First-principles data

Within RPBE//rev-vdW-DF2, loss of an H atom from surface-bound Mo((CH3)3CN)2(N(CH3)2)2, leaving Mo((CH3)3CN)2(CH3NCH2)(N(CH3)2)* and H* on Mo(110) with a 14.3 Si/nm² precoverage (surface cell area 1.75 nm²) (remark: the surface itself rearranges; an adsorbed state may be short-lived) is found to have an activation energy of the reverse reaction from the separately adsorbed products of 1.58 eV.
O2* → 2 O* on dmpd-precovered Ru(10-15) (1.2 dmpd nm⁻²) (1.69 nm² cell, dmpd: 2,4-dimethylpentadienyl) was studied in rev-vdW-DF2 (remark: this method missed its lab check on clean surfaces' barriers), where its activation energy of the reverse reaction from the separately adsorbed products equals 3.55 eV.
the elementary step Si2H6* → SiH3SiH2* + H* on RuSi(110) (CsCl structure, Ru/Si termination) precovered with 7.2 Cl nm⁻² (surface cell area 0.97 nm²) was studied in r²SCAN+rVV10//rev-vdW-DF2 (remark: the same calculation in rev-vdW-DF2 missed its lab check on clean surfaces' barriers; the surface itself rearranges; an adsorbate has partly split; the layer rearranges into a higher form than its reference, and a lower one may exist), where its activation energy of the reverse reaction from the separately adsorbed products equals 0.51 eV.
the surface reaction Si3H8* → SiH3SiH2* + SiH3* on NiSi(111) (Ni/Si termination) precovered with 0.6 iPr-dad/nm² (1.54 nm² cell, iPr-dad: 1,4-diisopropyl-1,4-diazabutadiene) was studied in optB88-vdW//rev-vdW-DF2 (remark: the same calculation in rev-vdW-DF2 missed its lab check on clean surfaces' barriers; a lower path, on which other bonds change too, may exist), where its activation energy of the reverse reaction from the separately adsorbed products equals 2.23 eV and its ETS relative to the gas-phase reactant equals 0.01 eV.
Within RPBE//rev-vdW-DF2, adsorbed SiH2Cl2 → adsorbed SiH2Cl + adsorbed Cl on Co/Si-terminated CoSi(100) bearing 2.6 acac ligands per nm² (1.56 nm² cell, acac: acetylacetonate) (remark: the barrier may be too low, as DFT didn't follow the whole path) is found to have an activation energy of the reverse reaction from the separately adsorbed products of 1.52 eV and an ETS relative to the gas-phase reactant of 1.69 eV.